[RPBE] single Pt adatom at a type-A step edge (square microfacet) of Ir(111) (remark: the same calculation in r2SCAN+rVV10 missed its lab check on barriers): diffusion barrier for hops on the terrace above the step = 0.260 eV, step-edge diffusion barrier (hopping along the step's foot) = 0.784 eV, activation energy for hopping down over the step edge, starting at the upper edge = 0.287 eV, ES barrier for descent by hopping, E_saddle(step) − E_saddle(terrace) = -0.233 eV, energy barrier for an adatom at the upper step edge to descend by exchange with a step-edge atom = 0.788 eV, ES barrier for descent by exchange, E_saddle(step) − E_saddle(terrace) = 0.268 eV
[HSE06 at r2SCAN's lattice] wurtzite ZnO, S_O–Ag_Zn complex, charge 0, nearly C3v symmetry, local vibrational mode: the 2nd highest of 3, in a phonon gap (remark: its lab check passed, but had no case like this): harmonic wavenumber = 346 cm^-1
[r²SCAN] non-crystalline In–Ga–Zn oxide with [In]:[Ga]:[Zn] = 2:3:1, H atom (neighbours Ga at 1.61 Å (which has 3 O), In at 2.32 Å (5 O); nearest O at 2.54 and 2.80 Å) at an O vacancy holding two H (charge 0; as two H on metals; the missing O was bonded to 1 In and 2 Ga; nearest metals Ga at 1.8 Å, In at 2.2 Å, Ga at 2.4 Å, Ga at 3.4 Å and Ga at 3.8 Å) (remark: such values missed their lab check, which had only other elements; a learned potential made the glass): NQCC C_Q for ²H = 0.070 MHz, η_Q = 0.25
[TASK] O_i near the SiO2/Si0.75Ge0.25(001) interface, Si0.75Ge0.25 strained to Si, depth of 2.4 Å in amorphous SiO2 from interface 1, 2 Si neighbor(s) in charge state 0, 2 Si neighbor(s) in charge state -2 (remark: one site in one model; shallow levels aren't counted; the defect moves or rebonds away from this site; its depth differs with its charge): charge state with minimum formation energy at the Si0.75Ge0.25 VBM = -1 e, charge state with the lowest formation energy for E_F at the CBM of Si0.75Ge0.25 = -2 e
[ωB97M-V/SMD//B3LYP-D4] breaking of the In-Sb bond in a cluster model of InSb, In(OH)2(H2O)-SbH2, on reaction with HCl in the aqueous phase, extra explicit H2O: 3, etchant: 1 mol/L, preassociated, pathway: metal binds incoming ligand first (remark: this method missed its lab check; includes the metal's uptake of water; the metal may hold too few waters): free energy of intermediate 2, with the bond unbroken and a new non-aqua ligand on the metal centre, relative to the isolated reactants at 25 °C = -1.8 kJ mol⁻¹
[r2SCAN+rVV10] α-quartz SiO2 (10-10) slab, vicinal silanol coverage 7.6 nm⁻², etch step (*O)SiF3 + HF(g) + H2O(g) → *OH + H2O(g) + SiF4(g) (HF breaking the last Si-O back bond, with H2O as the proton's relay; once the site has reacted with 2 HF), supercell cross-section 1.31 nm² (remark: this method missed its lab check on barriers; a higher saddle may lie on the way; a lower path may exist; the saddle covers only a later part of the step; the saddle covers only part of the step): reverse activation barrier with respect to the adsorbed final state = 0.76 eV
[RPBE on r2SCAN geometries] (110)-oriented tungsten with 3.5 × 10¹⁴ fluorine atoms/cm² added to its bare surface, recoil ejection of WF from the surface, kick along the outward normal to the group WF as a whole with ligands that it shared with its neighbours, which has 10 W-W and 1 F-W bonds to the surface and whose W lies 1.57 Å below the highest atom, 0.85 nm² cell at 0 K (remark: the same calculation in r2SCAN missed its lab check on differences between elements' cohesive energies): neutral WF removal energy at frozen geometry = 9.44 eV
[rev-vdW-DF2] bare Rh(111), ordered monolayer of the sulfonic acid C8H18O3S (R-SO3H → RSO3* + ½ H2, R = octyl), 3.22 molecules per nm², 1 per cell: total number of gauche linkages in the tails = 0 per cell, mean molecule–substrate bond count = 3 per molecule, average O–Rh bond length (molecule–surface) = 2.23 angstrom
[LAK ΔSCF on r2SCAN geometries] amorphous In-Ga-O with In:Ga = 1:5, O atom (of a hydroxyl; neighbours Ga at 1.97 Å (which has 5 O), Ga at 2.10 Å (5 O), Ga at 2.23 Å (5 O); H at 0.964 Å; 0.96 Å from the defect) at interstitial H (charge -1; as a hydroxyl; nearest metals Ga at 2.6 Å, Ga at 2.6 Å, Ga at 2.7 Å, Ga at 2.8 Å and Ga at 3.0 Å) (remark: a learned potential made the glass; metals trap two of the electrons, and in HSE06 such forms are almost never as stable as charge +1; includes a lasting rearrangement of the glass; without the cell's charged background, about 0.2 eV higher per unit of positive charge): O 1s core-level binding energy shift relative to the O average in the defect-free film = 1.61 eV
[HSE06 ΔSCF on r2SCAN geometries] amorphous Ga-Zn-O with Ga:Zn = 2:1, non-defective cell, melt-quench realization 6 (remark: such values missed their lab check; a learned potential made the glass): change in the average O 1s − Ga 2p binding energy difference relative to crystalline β-Ga2O3 = -0.13 eV, Δ[E_B(O 1s) − E_B(Zn 2p)] (mean binding energies, relative to crystalline ZnO) = 0.04 eV
[HSE06] β-Ga2O3 (C2/m), vanadium substitutional on Ga, charge +1, spin 1/2, on the Ga site with 6 O at a mean 2.00 Å, about Cs symmetry, nucleus: Ga with 4 O at 1.82 to 1.89 Å, 3.34 Å from the atom with the most spin, mean of 2 alike (remark: the sign means little, as η is near 1): C_Q(⁶⁹Ga) = 24.3 MHz, quadrupolar asymmetry parameter η_Q = 0.91
[HSE06+D3(BJ)//r2SCAN+rVV10] single Zn adatom on bare rutile TiO2(110), unreacted with the surface (remark: the same calculation in r2SCAN+rVV10 missed its lab check; depends on the slab's thickness): energy gain on adsorption of an isolated atom, E(slab) + E(free atom) − E(adatom/slab) = 0.32 eV